{"compound": "ordered Cs₀.₂₅Rb₀.₇₅ScS₂", "space_group": "#160", "method": "SG4", "remark": "doubtful: it includes the strain energy of another functional's geometry", "energy relative to the composition-weighted average of CsScS₂ and RbScS₂ in their R3m forms [meV atom⁻¹]": 3.351}